Compound; Symmetry; System; Method; Remark; Result
wurtzite indium(III) nitride; -; -; LDA; -; lowest zone-centre optic mode frequency (negative when imaginary) 84.73 1/cm
B2NP; P3m1; +0.5% uniaxial strain along [1-100]; MACE-MPA-0 (machine-learned potential); -; lowest zone-centre optic mode frequency (negative when imaginary) 269.1 1/cm
Na2Be3S4; P-6m2; biaxial ε∥ = +2.4%, (0001) plane; PBEsol; -; "lowest zone-centre optic mode frequency (negative when imaginary) 72.37 1/cm; average ε∞ 3.799; long-wavelength index of refraction (isotropic average) 1.949; optical birefringence (extraordinary minus ordinary) -0.323"
NbW3Se8; P-6m2; biaxial ε∥ = +3%, (0001) plane; rVV10; -; lowest zone-centre optic mode frequency (negative when imaginary) 13.24 1/cm
HfPtSi; F-43m; (110) plane strained biaxially by +2%, remaining dimensions unchanged; PBE; -; "lowest zone-centre optic mode frequency (negative when imaginary) 161.3 1/cm; average ε∞ 16.19; long-wavelength index of refraction (isotropic average) 4.024"
LaAl2Ge2; P-3m1; biaxial ε∥ = +1.5%, (0001) plane; r2SCAN; -; lowest zone-centre optic mode frequency (negative when imaginary) 99.79 1/cm
CoAgAl2; P4/mmm; -; PBEsol; -; lowest zone-centre optic mode frequency (negative when imaginary) 90.53 1/cm
CaAl2ZrO6; R32; -; PBE; -; "lowest zone-centre optic mode frequency (negative when imaginary) -198.6 1/cm; average ε∞ 4.524; long-wavelength index of refraction (isotropic average) 2.127; optical birefringence (extraordinary minus ordinary) -0.014"
ordered Hf0.25Zr0.75Se2; P-3m1; biaxial ε∥ = +0.8%, (0001) plane; PBE+D3(BJ); -; lowest zone-centre optic mode frequency (negative when imaginary) 59.00 1/cm
Na2CoGaO4; P-3m1; -; SevenNet-0 (machine-learned potential); -; lowest zone-centre optic mode frequency (negative when imaginary) 52.80 1/cm
trigonal barium disilicide; P-3m1; shear strain of +3% between the [11-20] and [0001] directions; MACE-MPA-0 (machine-learned potential); -; lowest zone-centre optic mode frequency (negative when imaginary) 120.7 1/cm
CO2; P3221; at 2.5 GPa; PBEsol; -; "lowest zone-centre optic mode frequency (negative when imaginary) 202.3 1/cm; average ε∞ 3.489"
L10 NiFe; -; -1.5% uniaxial strain parallel to [001]; PBE; -; lowest zone-centre optic mode frequency (negative when imaginary) 207.5 1/cm
TiAlC2; P4/mmm; -; PBEsol; -; lowest zone-centre optic mode frequency (negative when imaginary) 212.9 1/cm
BaCa2Sb2; P-3m1; -; PET-OMat-S (machine-learned potential); -; lowest zone-centre optic mode frequency (negative when imaginary) 67.95 1/cm
W2Mo2S5Se3; P3m1; (0001) plane strained biaxially by +3.6%, remaining dimensions unchanged; rVV10; -; lowest zone-centre optic mode frequency (negative when imaginary) 13.85 1/cm
KLaSn2Te6; P4/mmm; -; PET-OMAD-S (machine-learned potential); -; lowest zone-centre optic mode frequency (negative when imaginary) -56.27 1/cm
Cd2AsBr; P3m1; biaxial ε∥ = -0.5%, (0001) plane; MACE-MPA-0+D3(BJ) (machine-learned potential); -; lowest zone-centre optic mode frequency (negative when imaginary) 25.35 1/cm
MnCoC2O6; R-3; -; PET-OMat-S (machine-learned potential); not the ground state; lowest zone-centre optic mode frequency (negative when imaginary) 171.0 1/cm
SbAlNAs; P3m1; -; PET-OMat-S (machine-learned potential); -; lowest zone-centre optic mode frequency (negative when imaginary) 79.55 1/cm
Ga4TeSeS2; -; 2D slab; r2SCAN+D4; -; lowest zone-centre optic mode frequency (negative when imaginary) 58.00 1/cm
Sr2HfTiO6; C2/m; -; MACE-MPA-0 (machine-learned potential); -; lowest zone-centre optic mode frequency (negative when imaginary) 55.92 1/cm
1T-tantalum diselenide; -; biaxial ε∥ = +2%, (0001) plane; optB88-vdW; -; lowest zone-centre optic mode frequency (negative when imaginary) 122.0 1/cm
cubic Laves phase Au2Pb; -; biaxial ε∥ = +1.2%, (110) plane; PBEsol; -; lowest zone-centre optic mode frequency (negative when imaginary) -27.26 1/cm
In5ScN6; Pmm2; -; PBE; -; lowest zone-centre optic mode frequency (negative when imaginary) 59.71 1/cm
WVO4; P2_1/c; -; PET-OMat-S (machine-learned potential); -; lowest zone-centre optic mode frequency (negative when imaginary) 123.2 1/cm
CoNiGeSi; Pm; -; PET-OMat-S (machine-learned potential); -; lowest zone-centre optic mode frequency (negative when imaginary) 120.5 1/cm
ordered Hf0.5Zr0.5N; P4/mmm; biaxial ε∥ = +0.8%, (001) plane; PBE; -; lowest zone-centre optic mode frequency (negative when imaginary) 166.5 1/cm
MoAl2; P4/mmm; biaxial ε∥ = +0.75%, (001) plane; EAM (force field); -; lowest zone-centre optic mode frequency (negative when imaginary) -52.19 1/cm
ferroelectric sodium nitrite; -; +0.8% uniaxial strain parallel to [010]; CHGNet 0.3.0 (machine-learned potential); doubtful: it relaxed to a cell whose proportions differ from the given one's by over 8%; lowest zone-centre optic mode frequency (negative when imaginary) 15.93 1/cm
YScN2; P4/mmm; -; PBEsol; -; lowest zone-centre optic mode frequency (negative when imaginary) -146.8 1/cm
TaCo3; Pm-3m; in the unit cell of TaRu3; PBE; -; lowest zone-centre optic mode frequency (negative when imaginary) 95.71 1/cm